First-principles data

PuS2O8 in R3, #146 by r2SCAN+U → enthalpy of formation -2.0 eV/atom [experiment: PuS2O8 (phase not stated): formation enthalpy = -526 kcal/mol (298 K)]